Calculated properties

| crystal | space group | method | result |
|---|---|---|---|
| orthorhombic In5AgMg6 | Cmmm, orthorhombic | r²SCAN | Drude plasma frequency 7.85 eV; root-mean-square Fermi velocity 12.2 ×10⁵ m/s; ρλ 10.3 ×10⁻¹⁶ Ω m²; lowest plasma frequency ω_p 7.60 eV; plasma frequency along the direction where it is highest 8.26 eV; product of bulk resistivity and mean free path (ρ_0λ) along the optimal axis 9.51 ×10⁻¹⁶ Ω m² |
| YIn7 | Fm-3m | r²SCAN | Drude plasma frequency 6.47 eV; root-mean-square Fermi velocity 9.38 ×10⁵ m/s; ρλ 12.0 ×10⁻¹⁶ Ω m² |
| In8Sn | I4/mmm | r²SCAN | Drude plasma frequency 8.66 eV; root-mean-square Fermi velocity 13.6 ×10⁵ m/s; ρλ 9.40 ×10⁻¹⁶ Ω m²; lowest plasma frequency ω_p 8.50 eV; plasma frequency along the direction where it is highest 8.96 eV; product of bulk resistivity and mean free path (ρ_0λ) along the optimal axis 8.81 ×10⁻¹⁶ Ω m² |
| Ag6NpCl12 | R-3 | r²SCAN+U | Drude plasma frequency 0.63 eV; root-mean-square Fermi velocity 1.47 ×10⁵ m/s; ρλ 194 ×10⁻¹⁶ Ω m²; lowest plasma frequency ω_p 0.08 eV; plasma frequency along the direction where it is highest 0.76 eV; product of bulk resistivity and mean free path (ρ_0λ) along the optimal axis 131 ×10⁻¹⁶ Ω m² |
| orthorhombic Ag2CuPt | Pmm2, orthorhombic | r²SCAN | Drude plasma frequency 6.23 eV; root-mean-square Fermi velocity 8.83 ×10⁵ m/s; ρλ 11.7 ×10⁻¹⁶ Ω m²; lowest plasma frequency ω_p 5.68 eV; plasma frequency along the direction where it is highest 6.63 eV; product of bulk resistivity and mean free path (ρ_0λ) along the optimal axis 9.46 ×10⁻¹⁶ Ω m² |
| tetragonal AgRh2Ca3 | P4/mmm, tetragonal | r²SCAN | Drude plasma frequency 4.80 eV; root-mean-square Fermi velocity 6.95 ×10⁵ m/s; ρλ 15.6 ×10⁻¹⁶ Ω m²; lowest plasma frequency ω_p 4.06 eV; plasma frequency along the direction where it is highest 5.13 eV; product of bulk resistivity and mean free path (ρ_0λ) along the optimal axis 13.4 ×10⁻¹⁶ Ω m² |
| tetragonal Zr2MgAs2 | P4/mbm, tetragonal | r²SCAN | Drude plasma frequency 1.28 eV; root-mean-square Fermi velocity 2.32 ×10⁵ m/s; ρλ 80.6 ×10⁻¹⁶ Ω m² |
| Mg6In5Bi | Immm | r²SCAN | Drude plasma frequency 7.51 eV; root-mean-square Fermi velocity 11.7 ×10⁵ m/s; ρλ 10.7 ×10⁻¹⁶ Ω m²; lowest plasma frequency ω_p 6.93 eV; plasma frequency along the direction where it is highest 7.96 eV; product of bulk resistivity and mean free path (ρ_0λ) along the optimal axis 9.70 ×10⁻¹⁶ Ω m² |
| Ba4Cu3In | Pmm2 | r²SCAN | Drude plasma frequency 2.48 eV; root-mean-square Fermi velocity 2.85 ×10⁵ m/s; ρλ 25.5 ×10⁻¹⁶ Ω m²; lowest plasma frequency ω_p 1.62 eV; plasma frequency along the direction where it is highest 2.97 eV; product of bulk resistivity and mean free path (ρ_0λ) along the optimal axis 19.8 ×10⁻¹⁶ Ω m² |
| ZrTiIr | Pnma | r²SCAN | Drude plasma frequency 2.84 eV; root-mean-square Fermi velocity 2.77 ×10⁵ m/s; ρλ 20.7 ×10⁻¹⁶ Ω m²; lowest plasma frequency ω_p 2.74 eV; plasma frequency along the direction where it is highest 2.96 eV; product of bulk resistivity and mean free path (ρ_0λ) along the optimal axis 19.3 ×10⁻¹⁶ Ω m² |
| cubic SnCuPd2 | Fm-3m, cubic | r²SCAN | Drude plasma frequency 7.76 eV; root-mean-square Fermi velocity 9.89 ×10⁵ m/s; ρλ 8.08 ×10⁻¹⁶ Ω m² |
| cubic AlRhLi2 | F-43m, cubic | r²SCAN | Drude plasma frequency 6.77 eV; root-mean-square Fermi velocity 8.77 ×10⁵ m/s; ρλ 9.54 ×10⁻¹⁶ Ω m² |
| Ag4Se | I4/m | r²SCAN | Drude plasma frequency 3.30 eV; root-mean-square Fermi velocity 7.92 ×10⁵ m/s; ρλ 36.7 ×10⁻¹⁶ Ω m²; lowest plasma frequency ω_p 2.70 eV; plasma frequency along the direction where it is highest 3.56 eV; product of bulk resistivity and mean free path (ρ_0λ) along the optimal axis 31.4 ×10⁻¹⁶ Ω m² |
| monoclinic ZnHf3N | C2/m, monoclinic | r²SCAN | Drude plasma frequency 2.00 eV; root-mean-square Fermi velocity 2.88 ×10⁵ m/s; ρλ 39.6 ×10⁻¹⁶ Ω m²; lowest plasma frequency ω_p 1.67 eV; plasma frequency along the direction where it is highest 2.30 eV; product of bulk resistivity and mean free path (ρ_0λ) along the optimal axis 30.4 ×10⁻¹⁶ Ω m² |
| orthorhombic Au2PdBa5O | Cmc2_1, orthorhombic | r²SCAN | Drude plasma frequency 1.57 eV; root-mean-square Fermi velocity 2.76 ×10⁵ m/s; ρλ 58.4 ×10⁻¹⁶ Ω m²; lowest plasma frequency ω_p 1.39 eV; plasma frequency along the direction where it is highest 1.73 eV; product of bulk resistivity and mean free path (ρ_0λ) along the optimal axis 53.4 ×10⁻¹⁶ Ω m² |
| orthorhombic SnNi2As | Pmmn, orthorhombic | r²SCAN | Drude plasma frequency 5.65 eV; root-mean-square Fermi velocity 5.26 ×10⁵ m/s; ρλ 9.76 ×10⁻¹⁶ Ω m²; lowest plasma frequency ω_p 5.10 eV; plasma frequency along the direction where it is highest 6.32 eV; product of bulk resistivity and mean free path (ρ_0λ) along the optimal axis 8.02 ×10⁻¹⁶ Ω m² |
| tetragonal AlZn2Ni3 | P4/mmm, tetragonal | r²SCAN | Drude plasma frequency 5.73 eV; root-mean-square Fermi velocity 5.71 ×10⁵ m/s; ρλ 9.86 ×10⁻¹⁶ Ω m²; lowest plasma frequency ω_p 4.85 eV; plasma frequency along the direction where it is highest 7.16 eV; product of bulk resistivity and mean free path (ρ_0λ) along the optimal axis 7.93 ×10⁻¹⁶ Ω m² |
| cubic AuNi4Yb | F-43m, cubic | r²SCAN | Drude plasma frequency 3.02 eV; root-mean-square Fermi velocity 1.60 ×10⁵ m/s; ρλ 13.3 ×10⁻¹⁶ Ω m²; charge-current spin polarization P_j 26 % |
| monoclinic Au4Ca3Ge2 | C2/m, monoclinic | r²SCAN | Drude plasma frequency 3.86 eV; root-mean-square Fermi velocity 5.37 ×10⁵ m/s; ρλ 18.9 ×10⁻¹⁶ Ω m²; lowest plasma frequency ω_p 2.75 eV; plasma frequency along the direction where it is highest 4.93 eV; product of bulk resistivity and mean free path (ρ_0λ) along the optimal axis 11.8 ×10⁻¹⁶ Ω m² |
| hexagonal PdTiGe | P6_3mc, hexagonal | r²SCAN | Drude plasma frequency 2.48 eV; root-mean-square Fermi velocity 4.18 ×10⁵ m/s; ρλ 36.2 ×10⁻¹⁶ Ω m²; lowest plasma frequency ω_p 2.13 eV; plasma frequency along the direction where it is highest 2.64 eV; product of bulk resistivity and mean free path (ρ_0λ) along the optimal axis 34.3 ×10⁻¹⁶ Ω m² |
| hexagonal SnNiDy | P-62m, hexagonal | r²SCAN | Drude plasma frequency 2.88 eV; root-mean-square Fermi velocity 4.23 ×10⁵ m/s; ρλ 25.6 ×10⁻¹⁶ Ω m²; lowest plasma frequency ω_p 2.42 eV; plasma frequency along the direction where it is highest 3.63 eV; product of bulk resistivity and mean free path (ρ_0λ) along the optimal axis 15.3 ×10⁻¹⁶ Ω m² |
| Mg2CuAl | P4mm | r²SCAN | Drude plasma frequency 7.84 eV; root-mean-square Fermi velocity 11.2 ×10⁵ m/s; ρλ 9.29 ×10⁻¹⁶ Ω m²; lowest plasma frequency ω_p 7.69 eV; plasma frequency along the direction where it is highest 8.14 eV; product of bulk resistivity and mean free path (ρ_0λ) along the optimal axis 8.96 ×10⁻¹⁶ Ω m² |
| rhombohedral Al7Ag2Y2Sr | R-3m, rhombohedral | r²SCAN | Drude plasma frequency 3.93 eV; root-mean-square Fermi velocity 5.32 ×10⁵ m/s; ρλ 18.4 ×10⁻¹⁶ Ω m²; lowest plasma frequency ω_p 3.37 eV; plasma frequency along the direction where it is highest 4.18 eV; product of bulk resistivity and mean free path (ρ_0λ) along the optimal axis 15.6 ×10⁻¹⁶ Ω m² |
| rhombohedral SnTi6N | R-3m, rhombohedral | r²SCAN | Drude plasma frequency 2.31 eV; root-mean-square Fermi velocity 2.68 ×10⁵ m/s; ρλ 26.3 ×10⁻¹⁶ Ω m²; lowest plasma frequency ω_p 2.01 eV; plasma frequency along the direction where it is highest 2.81 eV; product of bulk resistivity and mean free path (ρ_0λ) along the optimal axis 18.1 ×10⁻¹⁶ Ω m² |
| tetragonal AgMg2Y2 | I4/mmm, tetragonal | r²SCAN | Drude plasma frequency 3.87 eV; root-mean-square Fermi velocity 5.21 ×10⁵ m/s; ρλ 18.0 ×10⁻¹⁶ Ω m²; lowest plasma frequency ω_p 3.09 eV; plasma frequency along the direction where it is highest 4.20 eV; product of bulk resistivity and mean free path (ρ_0λ) along the optimal axis 15.6 ×10⁻¹⁶ Ω m² |
| cubic AlPdSc4 | F-43m, cubic | r²SCAN | Drude plasma frequency 1.16 eV; root-mean-square Fermi velocity 1.18 ×10⁵ m/s; ρλ 48.1 ×10⁻¹⁶ Ω m²; charge-current spin polarization P_j 39 % |
| Ra5SiI5 | C2/m | r²SCAN+rVV10 | Drude plasma frequency 1.84 eV; root-mean-square Fermi velocity 4.16 ×10⁵ m/s; ρλ 61.8 ×10⁻¹⁶ Ω m²; lowest plasma frequency ω_p 1.59 eV; plasma frequency along the direction where it is highest 2.08 eV; product of bulk resistivity and mean free path (ρ_0λ) along the optimal axis 50.2 ×10⁻¹⁶ Ω m² |
| rhombohedral Co2FeLa | R-3m, rhombohedral | r²SCAN | Drude plasma frequency 2.57 eV; root-mean-square Fermi velocity 2.81 ×10⁵ m/s; ρλ 25.3 ×10⁻¹⁶ Ω m²; lowest plasma frequency ω_p 1.43 eV; plasma frequency along the direction where it is highest 2.99 eV; product of bulk resistivity and mean free path (ρ_0λ) along the optimal axis 20.7 ×10⁻¹⁶ Ω m² |
| Sc2MgCo5B2 | P4/mbm | r²SCAN | Drude plasma frequency 2.20 eV; root-mean-square Fermi velocity 2.32 ×10⁵ m/s; ρλ 25.1 ×10⁻¹⁶ Ω m²; lowest plasma frequency ω_p 1.73 eV; plasma frequency along the direction where it is highest 2.92 eV; product of bulk resistivity and mean free path (ρ_0λ) along the optimal axis 14.1 ×10⁻¹⁶ Ω m² |
| Ti3Ni2Pt2As4 | Pm | r²SCAN | Drude plasma frequency 0.77 eV; root-mean-square Fermi velocity 1.33 ×10⁵ m/s; ρλ 120 ×10⁻¹⁶ Ω m²; lowest plasma frequency ω_p 0.70 eV; plasma frequency along the direction where it is highest 0.83 eV; product of bulk resistivity and mean free path (ρ_0λ) along the optimal axis 109 ×10⁻¹⁶ Ω m² |
| ZrPdAl | Pnma | r²SCAN | Drude plasma frequency 2.61 eV; root-mean-square Fermi velocity 2.70 ×10⁵ m/s; ρλ 21.1 ×10⁻¹⁶ Ω m²; lowest plasma frequency ω_p 2.15 eV; plasma frequency along the direction where it is highest 3.05 eV; product of bulk resistivity and mean free path (ρ_0λ) along the optimal axis 15.9 ×10⁻¹⁶ Ω m² |
| monoclinic Mo5V4 | C2/m, monoclinic | r²SCAN | Drude plasma frequency 5.84 eV; root-mean-square Fermi velocity 5.85 ×10⁵ m/s; ρλ 9.05 ×10⁻¹⁶ Ω m²; lowest plasma frequency ω_p 5.59 eV; plasma frequency along the direction where it is highest 6.22 eV; product of bulk resistivity and mean free path (ρ_0λ) along the optimal axis 8.16 ×10⁻¹⁶ Ω m² |